BaSnO2S (P4/mmm)
functional: PBEsol
remark: doubtful
average DOS within approximately ±0.2 eV of the Fermi level: 0.096 states/eV per atom

CoNiSi2 (Pmn21), biaxially strained by -1% in the (001) plane
functional: PBEsol
average DOS within approximately ±0.2 eV of the Fermi level: 0.338 states/eV per atom
energy relative to the unstrained structure: 2.589 meV per atom
average of the two in-plane principal stresses (tension taken as positive): -3.549 GPa

tetragonal CrB (I41/amd)
functional: r2SCAN
average DOS within approximately ±0.2 eV of the Fermi level: 0.480 states/eV per atom

Nb2S5 (I4/mmm)
functional: r2SCAN
average DOS within approximately ±0.2 eV of the Fermi level: 0.421 states/eV per atom

Au2Cu2In3Sn (Pmm2), biaxially strained by +1% in the (010) plane
functional: r2SCAN
remark: doubtful
average DOS within approximately ±0.2 eV of the Fermi level: 0.298 states/eV per atom
energy relative to the unstrained structure: 0.376 meV per atom

FeIrNi2 (Pmm2), +0.5% uniaxial strain parallel to [010]
functional: PBE
average DOS within approximately ±0.2 eV of the Fermi level: 1.188 states/eV per atom
electron spin polarization in an energy window around E_F: -2.46 %
largest atomic spin magnetic moment: 2.861 Bohr magnetons
energy relative to the unstrained structure: 0.189 meV per atom
tension-positive uniaxial stress: 0.939 GPa

ordered Ta0.5Nb0.5Cr2 (F-43m), biaxially strained by +2% in the (001) plane
functional: PBEsol
average DOS within approximately ±0.2 eV of the Fermi level: 1.006 states/eV per atom
energy relative to the unstrained structure: 8.711 meV per atom
average of the two in-plane principal stresses (tension taken as positive): 5.058 GPa

nisbite (NiSb2)
functional: r2SCAN
average DOS within approximately ±0.2 eV of the Fermi level: 0.384 states/eV per atom

PtNiGeSi (P21/m)
functional: PBE
average DOS within approximately ±0.2 eV of the Fermi level: 0.372 states/eV per atom

AuCd (Pnma)
functional: PBE
average DOS within approximately ±0.2 eV of the Fermi level: 0.272 states/eV per atom

Cr4ZnSiC2 (P-6m2)
functional: TPSS
average DOS within approximately ±0.2 eV of the Fermi level: 0.660 states/eV per atom

HfVO4 (Cmmm), +3% biaxial strain in the (001) plane
functional: AM05
average DOS within approximately ±0.2 eV of the Fermi level: 0.631 states/eV per atom
electron spin polarization in an energy window around E_F: 100 %
largest atomic spin magnetic moment: 0.999 Bohr magnetons

NbWO5 (I4mm)
functional: rVV10
average DOS within approximately ±0.2 eV of the Fermi level: 0.285 states/eV per atom

Ta2Nb4CN2 (C2), +0.5% uniaxial strain parallel to [001]
functional: PBEsol
average DOS within approximately ±0.2 eV of the Fermi level: 0.321 states/eV per atom
energy relative to the unstrained structure: 0.368 meV per atom
tension-positive uniaxial stress: 1.756 GPa

Ta2F (Fmmm)
functional: PBEsol
average DOS within approximately ±0.2 eV of the Fermi level: 0.599 states/eV per atom
mean Fermi velocity ⟨v_F⟩: 5.056 10⁵ m/s

CaZrPd4P4 (C2/m), +0.5% biaxial strain in the (100) plane
functional: PW91
average DOS within approximately ±0.2 eV of the Fermi level: 0.343 states/eV per atom